crystal & symmetry & system & functional & remark & result & measured \\
\hline
W2RuCo2Si4 & P3m1 & - & r2SCAN+rVV10 & doubtful: the gap is so narrow that the bands may be inverted & effective mass of electrons 0.97 m₀ & - \\
Cd2HgS3 & Imm2, No. 44 & - & DFT-PBEsol & - & computed Eg 0.4 eV & - \\
silica & I4/m, No. 87 & same cell size and shape as GeO2 & HLE16 & - & computed Eg 4.2 eV & unstrained SiO2 (α-quartz, P3121): band gap = 8.9 eV \\
MgHg2ZnTe4 & R3m, No. 160 & ordered R3m structure with 10% unlike-atom pairs & DFT-HSE06 & - & mass density 6.235 g/cc; mean NN distance 2.762 Å; lattice parameter along the a axis 4.552 Å; unit cell dimension c 89.16 Å & - \\
Zr2Nb2AlGa & Imma & - & DFT-PBEsol & - & average volume per atom 19 Å^3/atom & - \\
Pb3ZnS4 & P-43m, No. 215 & - & DFT-r2SCAN & - & ΔHf -0.5 eV atom⁻¹ & - \\
LaAg5Se4 & C2/m & +0.8% biaxial strain in the (100) plane & DFT-HSE06 & - & computed minimum direct band gap 0.623 eV & - \\
Pb2HgSeTe2 & Imm2, No. 44 & - & DFT-HSE06 & - & DOS within ~0.2 eV of EF 0.204 states/eV per atom & - \\
C16H10HgN4O2 & P-1, No. 2 & - & r2SCAN+D3(BJ) & - & maximum first-shell bond length around mercury 2.054 Å & - \\
Ni4Ag3 & I4/mmm, No. 139 & - & WC & - & DOS within ~0.2 eV of EF 1.244 states/eV per atom; spin polarization around the Fermi energy -70.76 %; max. atomic spin moment ms 0.542 μ_B & - \\
Zn3In3Si2TaO14 & P321, No. 150 & - & AK13 & - & computed Eg 3.1 eV & - \\
V2GaC MAX phase & - & under biaxial strain of +2% in the (0001) plane & WC & - & DOS within ~0.2 eV of EF 0.566 states/eV per atom & - \\
Ga4AlAsN6 & R3, No. 146 & - & DFT-PBEsol & - & average volume per atom 12 Å^3/atom & - \\
InCuTiCl6 & P312, No. 149 & under biaxial strain of -1.5% in the (0001) plane & PET-OMAD-S (machine-learned potential) & - & energy relative to the unstrained structure 1.364 meV per atom; direction-averaged in-plane stress σip (positive for tension) -0.553 GPa & - \\
K2Au2ZrTe4 & C2, No. 5 & - & PET-MAD-S 1.6 (machine-learned potential) & - & average volume per atom 33 Å^3/atom & - \\
Zr6IrSb2 & P-62m, No. 189 & under biaxial strain of -1.2% in the (0001) plane & DFT-r2SCAN & - & lattice parameter along the a axis 7.781 Å; unit cell dimension c 3.708 Å; mass density 8.398 g/cc; mean NN distance 2.854 Å; shortest center-to-vertex distance in the Ir coordination polyhedron 2.680 Å; maximum first-shell bond length around iridium 2.680 Å & - \\
Hg3Zn3SSe5 & P3m1, No. 156 & - & DFT-PBEsol & - & bulk modulus B0 57 GPa & - \\
Hf3NbN & Pm-3m, No. 221 & - & r2SCAN+rVV10 & - & computed Eg 0.0 eV & - \\
Mn2Co3Au3 & Pmmm & - & DFT-PBEsol & - & longitudinal sound velocity vl (polycrystalline) 4.525 km/s; transverse acoustic velocity vT in polycrystalline form 2.366 km/s; Debye temperature from elastic constants 331.1 K & - \\
Pt4CoAl5 & P4/mmm, No. 123 & same cell size and shape as Rh4CoAl5 & DFT-HSE06 & - & magnetic moment per atom 0.1 μB per atom & - \\
germanium ditelluride & P4_12_12, No. 92 & - & DFT-r2SCAN & - & average volume per atom 35 Å^3/atom & - \\
K2ZnGeSe4 & P4/nbm, No. 125 & - & B3LYP & - & computed Eg 2.7 eV & - \\
CsGeTaS5 & P-1 & at 1 GPa & DFT-r2SCAN & - & computed minimum direct band gap 1.220 eV & - \\
Zr3Rh & Pm-3n, No. 223 & - & DFT (LDA) & - & ΔHf -0.4 eV atom⁻¹ & - \\